the gas-phase dissociative electron attachment e⁻ + Se(NH2)(OtBu) → Se(OtBu)⁻ + NH2 / CCSD(T)//ωB97X-D3(BJ) (remark: not checked against measurements) / thermochemical reaction threshold ΔE(0 K) 0.73 eV
gas-phase dissociative electron attachment e⁻ + MnCp(CO)2(N2) → Mn(CO)2(N2) + Cp⁻ / B2GP-PLYP-D3(BJ)//ωB97X-D3(BJ) (remark: not checked against measurements; the double hybrid and the other functionals disagree; spin-contaminated) / thermochemical reaction threshold ΔE(0 K) 4.35 eV
gas-phase dissociative ionization e⁻ + Ni(Me-amd)2 → Ni(Me-amd)⁺ + Me-amd + 2 e⁻, Me-amd: N,N'-dimethylacetamidinato / ωB97M-V//ωB97X-D3(BJ) (remark: not checked against measurements) / thermochemical reaction threshold ΔE(0 K) 10.00 eV